{"compound": "HF-modified H:Si0.5Ge0.5(100)-(2×1) (3.3 added HF/nm², originally one H per dimer atom)", "system": "recoil ejection of SiHF from the surface, kick along the outward normal to the group SiHF as a whole, which has 2 Si-Ge bonds to the surface and whose Si lies 3.13 Å below the highest atom, 1.22 nm² cell at 0 K", "method": "r²SCAN", "⟨d(Si-Ge)⟩ to the surface before the kick [Å]": 2.38, "d(Si-H) within the group, prior to the kick [Å]": 1.48, "d(Si-F) within the group, prior to the kick [Å]": 1.62, "Σq_Bader of the group before the kick [e]": 0.19}